Calculated properties

[hybrid DFT (HSE06)] Sc3CuZn3Si2 (P-62m): calculated E_gap = 0.00 eV